DFT results

Task: estimate the DFT (PBEsol) result for the band of the O-H stretch of OH bonded to Si (3 modes per cell) at the reacting site before the step O-H* + HfBr4 → O-HfBr3* + HBr on (101)-oriented alpha-cristobalite SiO2 with 4.9 Q3 Si-OH surface sites per nm² (1.6 nm² surface cell).
Answer: mean length of the stretching bonds 0.979 Å